Simulation summary

bare Pt(111), one impact of a neutral 6.8 eV Xe atom, incident at 30° from the normal, on a line that passes 1.34 Å from Pt at the top and 1.09 Å from Pt at the top, slab at 0 K, depths below the host's highest atom, negative above it
functional: r²SCAN molecular dynamics
remark: one trajectory, not a mean
instantaneous slab kinetic energy (t = 1.3 fs): 0.00 eV
instantaneous slab kinetic energy (t = 24 fs): 0.00 eV
instantaneous slab kinetic energy (t = 44.4 fs): 0.00 eV
instantaneous slab kinetic energy (t = 64.9 fs): 0.00 eV
instantaneous slab kinetic energy (t = 87.4 fs): 0.34 eV
instantaneous slab kinetic energy (t = 93 fs): 0.77 eV

InGaZnO4 [P2/m], W on In's site next to a vacancy of In, Ga and Zn ordered in rows, charge +1, spin 1/2, on the In site with 6 O at a mean 2.19 Å and the In site with 6 O at a mean 2.19 Å, about C1 symmetry, nucleus: In with 6 O at 2.12 to 2.25 Å, 2.22 Å from the atom with the most spin
functional: r²SCAN on HSE06 geometries
remark: the isotropic part lacks core polarization
isotropic hyperfine coupling constant a_iso for ¹¹⁵In: -85.5 MHz
¹¹⁵In anisotropic HF coupling A_aniso (A∥ = A_iso + 2A_aniso): -2.53 MHz